compound  space group  functional  lightness (L*)  CIE 1976 a* coordinate  CIELAB b*  CIELAB chroma
Zn2NiY2  C2/m, monoclinic  r2SCAN  80  1  5  5
InTe2  Cmcm, orthorhombic  r2SCAN+rVV10  77  -1  -1  1
CuNi3  P4/mmm, tetragonal  r2SCAN  85  2  1  2
PaRu2Au  P4/mmm  r2SCAN  76  0.00  3  3
AuPd6La2  P-3m1, trigonal  r2SCAN  77  1  3  3
AuRhBa3  P21/m, monoclinic  r2SCAN  72  -1  2  3
AgIn3Bi2  Cmcm  r2SCAN+rVV10  90  0.00  -1  1
GaZn2Pd4Ca  R-3m, rhombohedral  r2SCAN  80  4  10  10
PdRh2  P-3m1, trigonal  r2SCAN  92  0.00  4  4
Al2Ru3Hf  P4/mmm, tetragonal  r2SCAN  69  1  -4  4
AlAg2SrS4  I222, orthorhombic  r2SCAN  45  3  -3  4
InRu2La5  I4/mcm, tetragonal  r2SCAN  82  1  4  4
Zn2Pt2Ca3As4  P-3m1, trigonal  r2SCAN  62  8  -5  9
Y2AlSi2  Immm  r2SCAN  76  -1  2  2
CdHg2Th  Fm-3m, cubic  r2SCAN  79  1  4  4
Al3Zr5P  P63/mcm, hexagonal  r2SCAN  76  0.00  4  4
Sr3Au4Zn7  C2/m  r2SCAN  85  2  1  2
Cu4Sr2GeP3  P-4m2, tetragonal  r2SCAN  65  10  1  10
AlAuTi4C2  P-6m2, hexagonal  r2SCAN  74  -2  0.00  2
Al2Fe2YB  P4/mmm, tetragonal  r2SCAN  71  -1  3  4
Ga2Ni5Te4  P-3m1, trigonal  r2SCAN+rVV10  75  3  -2  3
Al3Zr5Y  P63/mcm, hexagonal  r2SCAN  77  0.00  -1  1
Pt2YbSi  Pnma, orthorhombic  r2SCAN  76  -1  3  3
AgCa2Si2  C2/m, monoclinic  r2SCAN  71  -1  -4  4
Y8P3NS4  R-3m  r2SCAN  39  10  -23  25
Co2MgB6  Immm, orthorhombic  r2SCAN  75  1  11  11
Sn2AgCuBa  I-4m2, tetragonal  r2SCAN  73  -1  -3  4
ZnIr2Sr2  Immm, orthorhombic  r2SCAN  75  0.00  6  6
In5Sb  Cmmm  r2SCAN  94  0.00  0.00  0.00
In3RuY  Pm-3m, cubic  r2SCAN  78  0.00  10  10
Ni5Sb2  C2/m, monoclinic  r2SCAN  74  4  8  9
ZnPtSc2  P4/mmm, tetragonal  r2SCAN  73  6  12  13